compound & space group & case & functional & remark & result \\
\hline
reaction IrCp(CO)2* → Ir(cyclo[CCHCHCHCH])(CO)2* + H* on Ir(211) precovered with 7.7 O per nm² & - & surface cell area 1.82 nm² & harmonic transition-state theory on optB88-vdW//rev-vdW-DF2 & the same calculation in rev-vdW-DF2 missed its lab check on clean surfaces' barriers; may be too fast, as any rise to the separated fragments isn't counted; further bonds break past the saddle & log10 of the reactive sticking probability at 300 °C, assuming no blocking by the layer 0.0 \\
pristine Mo(110) slab & - & band of the symmetric Mo-B stretch of B bonded to four Mo (one mode per cell) at the reacting site after the step BH3 → BH2* + H*, cell area 1.1 nm² & rev-vdW-DF2 & the product may have lower forms & mean bond length ⟨r⟩ of the stretching bonds 2.353 Å \\
wurtzite GaN & P63mc & Ca on Ga's site next to Si on Ga's site, charge +1, spin 1/2, about C1 symmetry, nucleus: N with 3 Ga at 1.96 to 1.98 Å and 1 Ca at 2.26 Å, with the most spin & PBEsol on HSE06 geometries & - & isotropic ¹⁴N hfcc 13.3 MHz; axial part b of the ¹⁴N hyperfine interaction (A∥ = a$_{iso}$ + 2b) 18.9 MHz; e²Qq/h (¹⁴N) 0.60 MHz; ∫(ρ↑ − ρ↓) dV over the atom's Voronoi cell 0.409 electrons \\
amorphous mixed oxide of indium, gallium and zinc in the atomic proportions 2:3:1 & - & O atom (bonded to 1 In, 1 Ga and 1 Zn at 1.90 to 2.15 Å), sample 3, generated by quenching, no defect introduced & LAK on r2SCAN geometries & such values missed their lab check; a learned potential made the glass & ¹⁷O QCC (C_Q) 2.61 MHz \\
borophosphosilicate glass with three B and two P to 14 Si (modelled as Si28B6P4O75) & - & reaction Si-O + CH3OH → Si-OCH3 + H-O of one molecule with one Si-O bond, at one 1.64 Å bond picked for a low product, with the attacked Si bonded to 4 O, and the leaving O to 1 P and 1 Si at an angle of 137° to the bond & rev-vdW-DF2 on r2SCAN+rVV10 geometries & the same calculation in r2SCAN+rVV10 missed its lab check on reaction energies; the glass is a bond-switching model & product-state energy with the free molecule plus empty glass as the zero of energy (negative = more stable) -0.58 eV \\
reaction TiCpCl3* → Ti(cyclo[CCHCHCHCH])Cl3* + H* on Al-terminated Al3Ti(110) precovered with 5.0 C2H5 per nm² & - & surface cell area 1.4 nm² & rev-vdW-DF2 & the layer rearranges into a higher form than its reference, and a lower one may exist & breaking C-H bond distance at the TS 1.58 Å; ν$_{imag}$ of the transition state (magnitude, slab frozen) 1221 cm^-1; ZPE(TS) − ZPE(reactant state) -0.19 eV \\
polar orthorhombic (Pca21) ZrO2 with C on 1.56% of the anion sites and compensating vacancies on 1.56% of the O sites & - & stress-free, Zr32CO62 cell, single domain, axis 1 the long one and 3 along the polarization as counted from fluorite & r2SCAN & not checked against measurements & stiffness coefficient C11 341 GPa; stiffness coefficient C22 400 GPa; stiffness coefficient C33 400 GPa; stiffness coefficient C23 134 GPa; stiffness coefficient C13 106 GPa; stiffness coefficient C12 134 GPa \\
SiHCl$_3$ adsorbate on Si-terminated CoSi$_2$(111) bearing 5.4 Co atoms nm⁻² & - & surface cell area 1.12 nm² & rev-vdW-DF2 & it may split as it lands & d$_{min}$(Cl–Co), adsorbate Cl to surface Co 2.37 Å; Cl–Si bond length in the adsorbate 2.07 Å; Si–H bond length in the adsorbate 1.48 Å \\
aqueous cleavage of the Si-H bond of SiH2(NH2)-H (a cluster model of hydrogen-rich nitride or polysilazane) by HF & - & 3 extra explicit H2O, [etchant] = 1 M, associative pathway & LC-ωPBE-D3(BJ)/SMD//B3LYP-D4 & this method missed its lab check; the change with temperature is unreliable; probably overstates the barrier, as another protonated group would leave first & log10 of the reaction rate per bond in 1/s from the Eyring equation at 80 °C with 1 M etchant -2.4 \\
amorphous mixed oxide of indium, gallium and zinc in the atomic proportions 1:2:1 & - & O atom (bonded to 2 In and 1 Ga at 1.84 to 2.18 Å), sample 8, generated by quenching, no defect introduced & LAK on r2SCAN geometries & such values missed their lab check; a learned potential made the glass & ¹⁷O QCC (C_Q) 4.78 MHz \\
monoclinic ZrO2 & P21/c & Si on Zr's site next to Ti on Zr's site, charge -1, spin 1/2, about C1 symmetry, nucleus: Zr with 7 O at 2.07 to 2.25 Å, 3.37 Å from the atom with the most spin & HSE06 & not checked against measurements & quadrupolar coupling constant of ⁹¹Zr -25.5 MHz; quadrupole asymmetry parameter 0.21 \\
clean Si(100)-p(2×2) buckled-dimer surface after addition of 5.1 HBr per nm² & - & recoil ejection of SiHBr from the surface, single trajectory, recoil energy 10.37 eV, whole SiHBr group kicked along the outward surface normal, 2 Si–Si bonds to the surface, group's Si atom 2.12 Å below the topmost atom, 1.18 nm² cell, 0 K & r2SCAN molecular dynamics & - & kinetic energy of SiHBr along the surface normal at t = 13.53 fs 9.37 eV; kinetic energy of SiHBr along the surface normal at t = 26.5 fs 7.65 eV; kinetic energy of SiHBr along the surface normal at t = 39.7 fs 6.01 eV; kinetic energy of SiHBr along the surface normal at t = 57.3 fs 4.27 eV; kinetic energy of SiHBr along the surface normal at t = 74.9 fs 3.33 eV; kinetic energy of SiHBr along the surface normal at t = 96.9 fs 2.64 eV \\
one molybdenum adatom on a 1×1 commensurate copper overlayer two atomic layers thick on Pt(111) & - & - & PBEsol & the adatom is metastable, as it's lower once it enters or rearranges the surface; it's partly embedded in the top layer; functionals disagree on its spin; the added element's arrangement is assumed & d(ad–Cu), shortest, most stable site 2.41 Å; adsorption height at the most stable site, measured from the clean surface's topmost atom 0.77 Å; Bader partial charge at the energetically preferred site 0.44 e; Hirshfeld spin moment (absolute value) of the adsorbed atom at its global-minimum adsorption site 1.98 μ_B \\
bare Al(111) & - & ordered monolayer of the carboxylic acid C12H24O3 (R-COOH → RCOO* + ½ H2, R = 11-hydroxyundecyl), 4.84 molecules per nm², 1 per cell & rev-vdW-DF2 & this kind of calculation missed its lab check & coating thickness t (highest atom of the surface before coating to highest atom of the monolayer, H ignored) 15.0 Å \\
non-crystalline Ga-Zn oxide of metal composition Ga:Zn = 5:1 & - & Ga atom (bonded to 4 O; 3.43 Å from the defect) at interstitial H (charge -1; as a hydroxyl; nearest metals Ga at 2.5 Å, Zn at 2.5 Å, Ga at 2.6 Å, Ga at 2.7 Å and Ga at 2.9 Å) & HSE06 on r2SCAN geometries & such values missed their lab check; a learned potential made the glass; metals trap two of the electrons & nuclear quadrupole coupling constant C_Q of ⁷¹Ga -9.0 MHz \\
fluorinated ($\bar{1}$11) facet of m-HfO$_2$ carrying 18.3 F per square nanometre & - & ligand transfer F* + AlCl3 → Cl* + AlFCl2, which hands Cl to a top Hf atom (originally bonded to 5 F and 3 O), 1.31 nm² surface cell & ωB97M-V//r2SCAN+rVV10 & not checked against measurements; other bonds change too; the starting site has a lower form; the surface is metastable, as it has a lower form & reaction energy from the most stable bound state found to the separated products 2.01 eV \\
reaction AlH3(N(CH3)3)* → AlH3* + N(CH3)3* on Al/Rh-terminated RhAl(110) precovered with 5.9 Cl per nm² & - & surface cell area 1.01 nm² & rev-vdW-DF2 & this method missed its lab check on clean surfaces' barriers; the layer rearranges into a higher form than its reference, and a lower one may exist; the barrier may be too high, as the path starts above the reactants' lowest state; only an estimate, as no saddle converged & transition-state energy relative to the adsorbed reactant 1.11 eV \\
aqueous-phase acidic Si–Br hydrolysis with H$_3$O⁺ in a Si(SiH$_3$)$_3$–Br cluster representing silicon after halogen etching & - & 1 additional explicit water molecule(s), etchant 1 mol/L, associative pathway & r2SCAN-D4/SMD//B3LYP-D4 & this method missed its lab check; no saddle was found, so a constrained structure stands in for it; with so few waters the separated reactants lie too high, so the etchant seems too reactive & activation free energy from the separated reactants to the first transition state (Si–O bond formation) at 25 °C 92.6 kJ/mol; G$_{rel}$(TS2) at 25 °C (Si–Br bond rupture, isolated reactants = 0) 123.9 kJ/mol \\
otherwise clean GaAs(001)-c(4×4)α & - & reaction C2H5* + H* → C2H6(g) (recombinative desorption) at the two atoms of one dimer (Ga-C2H5 and As-H), the dimer is the middle one of its block, 1.28 nm² cell & HSE06-D3(BJ)//r2SCAN+rVV10 & not checked against measurements; the surface rearranged as it relaxed & overall reaction energy, products separated -0.11 eV; reaction energy, final state = products on the surface before desorption -0.44 eV; ΔE$_{des}$ of the gaseous product 0.34 eV \\
bare wurtzite ZnO(10$\bar{1}$0) & - & ordered monolayer of the alcohol C18H38O (R-OH → RO* + H*, R = octadecyl, H* on a surface anion), molecules packed at 2.98 per nm², 1 to a cell & r2SCAN+rVV10 on rev-vdW-DF2 geometries & this kind of calculation missed its lab check; such changes were mostly too negative & ΔΦ (vacuum level shift, no band bending) -0.72 eV \\
gas-phase dissociation Hf(vinyl)(NMe2)3 → Hf(vinyl)(NMe2)2 + NMe2 & - & - & PBE0-D3(BJ)//ωB97X-D3(BJ) & not checked against measurements & BDE(0 K) 4.01 eV \\
thermal ALD of NiSi on Ni/Si-terminated NiSi(010) (axes b < a < c) from NiCl$_2$, then SiHCl$_3$, then H$_2$ & - & doses: 10 Pa for 2 s then 100 Pa for 10 s then 100 Pa for 10 s, with 5 s purges & a mean-field microkinetic model on rev-vdW-DF2 (worse than guessing on published processes) & this model missed its lab check; growth may be false or begin too cold, as the functionals may put it too far downhill; growth from the precursor alone may be false; saturation is unsure, as dense layers rebuild the surface; self-limited growth, off the film's composition; the amount may depend on the film's assumed reach; growth may be false, as a reactant would probably just condense & net Ni loading per cycle at T = 100 °C 9.6 atoms/nm²; net Si loading per cycle at T = 100 °C 4.8 atoms/nm²; net Ni loading per cycle at T = 200 °C 11 atoms/nm²; net Si loading per cycle at T = 200 °C 5.6 atoms/nm² \\
hexagonal NbSi$_2$ & P6$_2$22, No. 180 & palladium diffusion by exchange with a vacancy, occupying the Nb lattice site, associated with a missing Nb atom & r2SCAN & - & Bader charge on Pd in the most stable configuration -0.58 e; magnetic moment of Pd in the lowest-energy state 0 μ_B; relaxation volume in the lowest-energy state -6.5 Å^3; shortest Pd-Si distance in the lowest-energy state 2.58 Å; shortest Pd-Nb distance in the lowest-energy state 3.21 Å \\
amorphous In-Ga oxide (In:Ga = 2:1) & - & O atom (bonded to 3 In and 1 Ga at 2.10 to 2.24 Å), defect-free, quenched sample 5 & r2SCAN with semicore states & such values missed their lab check; a learned potential made the glass & ¹⁷O QCC (C_Q) 2.65 MHz \\
GaAlAs$_2$ in the P-4m2 structure with 6.25% substitution of Ga by Si (6.8×10²⁰ cm⁻³) & - & ordered alloy, periodic dopants in charge state q = 0, undoped lattice parameters from r2SCAN, w/o SOC & r2SCAN & not checked against measurements & scattering potential of the dopant for conduction electrons (product of cell volume and r.m.s. matrix element, wave vector change 1.11 Å⁻¹, 0.00 eV from the band edge) 94 eV Å³ \\
cubic BAs & F$\bar{4}$3m, No. 216 & Fe_B at the B core of the 30° Shockley partial dislocation, Burgers vector 1/6⟨112⟩, line along ⟨110⟩, glide plane (111), core structure: glide set, with its core atoms paired along the line, one defect per 13.5 Å of line & HSE06 on r2SCAN geometries & the same calculation in r2SCAN missed its lab check in Si & dislocation binding energy with the Fermi level at the middle of the band gap, positive if attractive, defect charge -1 in the bulk and 0 at the dislocation core 0.98 eV; defect–dislocation interaction energy at defect charge q = +1, with attraction counted as positive 1.76 eV; defect–dislocation interaction energy at defect charge q = 0, with attraction counted as positive 1.33 eV; defect–dislocation interaction energy at defect charge q = -1, with attraction counted as positive 0.68 eV \\
Rh(Me-amd)(CO)$_2$* → Rh(CH$_3$NC(CH$_3$)NCH$_2$)(CO)$_2$* + H* over Rh(111) at 5.1 preadsorbed C$_2$H$_5$ per nm² & - & 1.57 nm² cell, Me-amd: N,N'-dimethylacetamidinate & optB88-vdW//rev-vdW-DF2 & the same calculation in rev-vdW-DF2 missed its lab check on clean surfaces' barriers & ΔE$_a$,app (covered − clean), with gas-phase reference states 2.44 eV \\
reaction Ti(C6H6)2* → Ti(cyclo[CCHCHCHCHCH])(C6H6)* + H* on Si-terminated C54-TiSi2(111) precovered with 7.7 CH3 per nm² & - & surface cell area 1.82 nm² & rev-vdW-DF2 & this method missed its lab check on clean surfaces' barriers; the surface itself rearranges; the layer rearranges into a higher form than its reference, and a lower one may exist; the barrier may be too low, as DFT didn't follow the whole path; it binds differently on the clean surface & ΔE$_a$,app (covered − clean), with gas-phase reference states 2.26 eV \\
bare cubic TaN(100), distorted & - & Cl atom (bonded to Si, and to Ta of the surface; one of 3 alike) of intact adsorbed SiHCl3, coverage 0.65 per nm² & RPBE ΔSCF on r2SCAN+rVV10 geometries & its lab check passed, but had no case like this; the thin slab distorts; the surface is metastable, as it has a lower form; partly dissociated, with a bond stretched by over 18%; the slab is probably too thin, so it may be 0.4 eV off; at best metastable, as a reacted form is lower & Cl 2p3/2 binding energy (referenced to the Fermi level, calibrated to one measured line) 199.34 eV \\
ZrO$_2$ (polar orthorhombic Pca2₁) doped with Al on 12.5% of the cation sublattice and charge-balanced by vacancies on 3.12% of O sites & - & (001) layer biaxially strained by +2%, one Zr$_{28}$Al$_4$O$_{62}$ quasirandom cell, no configurational averaging & PBEsol & not checked against measurements; the polar phase is strongly distorted; a more distorted form of the stress-free polar phase is lower & lattice parameter a 5.366 Å; b-axis length 5.109 Å; c-axis length 4.996 Å \\
amorphous mixed oxide of indium, gallium and zinc in the atomic proportions 2:1:3 & - & O atom (bonded to 2 In and 1 Zn at 1.96 to 2.14 Å), sample 3, generated by quenching, no defect introduced & r2SCAN with semicore states & such values missed their lab check; a learned potential made the glass & ¹⁷O QCC (C_Q) -3.59 MHz \\
H_int in a-InGaSnZnO, In:Ga:Sn:Zn = 2:1:1:2 & - & per-site values, averaged & HISS + transition-state theory with r2SCAN prefactors & a learned potential made the glass; not checked against measurements & log₁₀ Γ (Γ in s⁻¹), minimum-barrier O-to-O proton hop, charge +1, T = 100 °C 3.3; log₁₀ Γ (Γ in s⁻¹), minimum-barrier O-to-O proton hop, charge +1, T = 250 °C 6.1; log₁₀ Γ (Γ in s⁻¹), minimum-barrier O-to-O proton hop, charge +1, T = 400 °C 7.7 \\